According to PBEsol, a neutral Ge vacancy (next to 3 Mo, 5 Si and 2 W) in WMo2Ge3Si3 in Cm (27-atom cell, from the pure elements) has a ΔE$_{f}$ of 2.6 eV.

At the SOGGA11 level, a C$_{i}$[0] center in PuPb$_{2}$ in I4$_{1}$/amd (24-atom cell, Pb-rich) (remark: doubtful: it includes the strain energy of another functional's geometry) shows a ΔE$_{f}$ of 0.6 eV.

At the PBEsol level, a Cd$_{i}$[0] center in CdMg$_{4}$ZnO$_{6}$ in Cm (36-atom cell, from the pure elements) shows a ΔE$_{f}$ of 4.0 eV.

According to HSE06, a neutral Si vacancy in Y3PdZn3Si2 in P31m (27-atom cell, from the pure elements) (remark: doubtful: it includes the strain energy of another functional's geometry) has a ΔE$_{f}$ of 2.3 eV.

According to PBEsol, a neutral Ni vacancy in NiMn2O4 in Imma (28-atom cell, from the pure elements) (remark: doubtful: the cell isn't fully relaxed) has a ΔE$_{f}$ of 0.7 eV.

At the BLYP level, a V$_{Mo}$[0] center in Ta$_{3}$Mo$_{2}$ in I4/mmm (25-atom cell, Mo-rich) (remark: doubtful: it includes the strain energy of another functional's geometry) shows a ΔE$_{f}$ of 2.4 eV.

According to r2SCAN+D3(BJ), a neutral Cd vacancy in K2CdSn in Cmcm (32-atom cell, from the pure elements) has a ΔE$_{f}$ of 1.4 eV.

At the PBEsol level, a V$_{Mn}$[0] center (site 2 of 3) in Mn$_{3}$WO$_{6}$ in R3 (40-atom cell, from the pure elements) shows a ΔE$_{f}$ of 0.2 eV.

According to r²SCAN, a V$_{Al}$[0] center (site 4 of 4) in YSc$_{3}$Al$_{4}$N$_{8}$ in Cm (48-atom cell, from the pure elements) has a ΔE$_{f}$ of 7.7 eV.

At the MACE-MPA-0 (machine-learned potential) level, a V$_{Ge}$[0] center (site 2 of 5) in Ge$_{5}$Si in P2$_{1}$ (24-atom cell, Si-rich) shows a ΔE$_{f}$ of 2.5 eV.

According to HSE06, a V$_{Li}$[0] center in Li$_{4}$Sr$_{3}$Si$_{2}$N$_{6}$ in C2/m (45-atom cell, from the pure elements) (remark: doubtful: it includes the strain energy of another functional's geometry) has a ΔE$_{f}$ of 2.7 eV.

According to SevenNet-0 (machine-learned potential), a Zn$_{Cd}$[0] center (site 1 of 3) in Cd$_{3}$Zn$_{4}$O$_{7}$ in R3m (42-atom cell, from the pure elements) has a ΔE$_{f}$ of -1.0 eV.